Simulation summary

single Nb dopant replacing a host atom 4.5 Å under the Ti(0001) surface; rev-vdW-DF2 (remark: magnetic, but relaxed without spin); height of the niobium atom over the uppermost atoms of the pristine surface -4.49 Å; Nb displacement from the ideal lattice site 0.04 Å; distance between Nb and the closest Ti atom 2.89 Å; AIM atomic charge q_Nb -1.45 e; largest shift in a host atom's position 0.06 Å
Nb_Rh defect 4.3 Å beneath the Al/Rh-terminated (110) surface of RhAl; rev-vdW-DF2; height of the niobium atom over the uppermost atoms of the pristine surface -4.26 Å; Nb displacement from the ideal lattice site 0.07 Å; distance between Nb and the closest Al atom 2.66 Å; distance between Nb and the closest Rh atom 2.94 Å; AIM atomic charge q_Nb -0.19 e; largest shift in a host atom's position 0.14 Å